First-principles data

Calculations on Cu3VS2Te2 [Cmm2, No. 35] with DD-RSH-CAM yield a calculated bandgap of 1.37 eV.

Calculations on CeNiGe3 [Fmm2, No. 42] with AM05 yield a calculated bandgap of 0.00 eV. When CeNiGe3 (Cmmm) is measured, the band gap is 0 eV (a metal, no gap).